Calculated properties

DFT (PBEsol) run on zinc-blende SiGe, biaxial ε_∥ = -1%, (110) plane finished: energy relative to the unstrained cell = 2.500 meV/atom, mean in-plane stress, positive in tension = -1.908 GPa
SevenNet-0 (machine-learned potential) run on orthorhombic PtGe, +1.5% (100) biaxial strain, out-of-plane dimension fixed finished: energy relative to the unstrained cell = 5.625 meV/atom, mean in-plane stress, positive in tension = 3.361 GPa
PET-OMat-S (machine-learned potential) run on D022 VNi3 [I4/mmm], applied [100]–[001] shear of +3.38% finished: energy relative to the unstrained cell = 5.228 meV/atom, shear stress = 4.459 GPa
r2SCAN meta-GGA run on cubic Ba2AlNbO6 [Fm-3m], [111] axis strained uniaxially by +1.2% finished: energy relative to the unstrained cell = 1.820 meV/atom, uniaxial stress, positive in tension = 3.813 GPa
r2SCAN meta-GGA run on MgCdZnO3 [P-3m1], -2% uniaxial strain along [0001] finished: energy relative to the unstrained cell = 3.232 meV/atom, uniaxial stress, positive in tension = -4.791 GPa
OFR2 run on Al4P3As [R3m], -1.5% biaxial strain in the (0001) plane finished: energy relative to the unstrained cell = 5.848 meV/atom, mean in-plane stress, positive in tension = -2.903 GPa
r2SCAN meta-GGA run on rhombohedral Mg2SeTe [R-3m], biaxial ε_∥ = -2.4%, (0001) plane finished: energy relative to the unstrained cell = 11.12 meV/atom, mean in-plane stress, positive in tension = -3.292 GPa
MACE-MPA-0+D3(BJ) (machine-learned potential) run on chalcopyrite CuAlTe2, biaxial ε_∥ = +3%, (100) plane finished: energy relative to the unstrained cell = 9.090 meV/atom, mean in-plane stress, positive in tension = 1.728 GPa
PBEsol+D3 run on trigonal Cs3F2Br [P-3m1], -4.5% (10-10) biaxial strain, out-of-plane dimension fixed finished: energy relative to the unstrained cell = 24.01 meV/atom, mean in-plane stress, positive in tension = -3.130 GPa
DFT (PBEsol) run on monoclinic CaC2N2Se2 [C2/c], [010] axis strained uniaxially by +1.2% finished: energy relative to the unstrained cell = 0.262 meV/atom, uniaxial stress, positive in tension = 0.386 GPa
MACE-MPA-0 (machine-learned potential) run on tetragonal Fe7Ga [I4/mmm], biaxial ε_∥ = +3%, (110) plane finished: energy relative to the unstrained cell = 14.55 meV/atom, mean in-plane stress, positive in tension = 6.426 GPa
PET-OMAD-S (machine-learned potential) run on ScRh3B2 [P6/mmm], +4.5% shear strain between [0001] and [1-100] finished: energy relative to the unstrained cell = 8.484 meV/atom, shear stress = 4.921 GPa
AM05 run on L12 Pd3Sn, +3.6% (001) biaxial strain, out-of-plane dimension fixed finished: energy relative to the unstrained cell = 42.71 meV/atom, mean in-plane stress, positive in tension = 11.22 GPa
MS0 run on tetragonal KCd2InSe4 [I-42m], biaxial ε_∥ = +3%, (001) plane (remark: doubtful: it relaxed to a cell whose proportions differ from the given one's by over 8%) finished: energy relative to the unstrained cell = 3.166 meV/atom, mean in-plane stress, positive in tension = 0.509 GPa
DFT (PBEsol) run on orthorhombic Cs2SnBrCl3I2 [Fmm2], biaxial ε_∥ = +1%, (100) plane finished: energy relative to the unstrained cell = 0.287 meV/atom, mean in-plane stress, positive in tension = 0.125 GPa
r2SCAN meta-GGA run on alpha-quartz SiO2, biaxial ε_∥ = -2%, (0001) plane finished: energy relative to the unstrained cell = 3.111 meV/atom, mean in-plane stress, positive in tension = -2.037 GPa